DFT results

When an S atom (bonded to C, and to 2 Mo of the surface) of intact adsorbed COS on clean (110) surface of molybdenum (surface coverage 0.89 nm⁻²) is calculated with PBEsol ΔSCF on r²SCAN+rVV10 geometries (remark: not checked against measurements; partly dissociated, with a bond stretched by over 18%; at best metastable, as a reacted form is lower), the S 2p3/2 binding energy shift relative to S bonded to C in gas-phase COS (work function of the adsorbate-free surface added) is -3.89 eV. When an S atom (bonded to 4 F, and to Cu of the surface) of intact adsorbed SF4 on bare Cu(111) (coverage 1.14 per nm²) is calculated with PBEsol ΔSCF on r²SCAN+rVV10 geometries (remark: not checked against measurements), the XPS chemical shift of S 2p3/2 vs. S bonded to 4 F in SF₄(g) (adsorbate-free surface work function added) is -4.45 eV. We ran r²SCAN ΔSCF on r²SCAN+rVV10 geometries on an S atom (in F4S, which has no bond to the surface; bonded to 4 F) of reacted SF6 (split into F4S (with no bond to the surface) and 2 × F (on Si)) on Si₀.₅Ge₀.₅(100) with Si–OH and Ge–H on every dimer, alternating sides along the dimer row (surface coverage 0.82 nm⁻²) (remark: not checked against measurements; one random arrangement of the alloy; other products may be lower; less sure, as electrons probably drifted into a level that the hole pulls down; a charge-transfer final state, so the main line may lie higher) and found that its sulfur 2p3/2 core-electron binding energy shift (ΔCEBE) from S bonded to 6 F in gaseous SF₆ is -6.57 eV and its electronic relaxation part of the sulfur 2p3/2 XPS shift, referenced to S attached to 6 F in SF₆ vapour is -3.07 eV.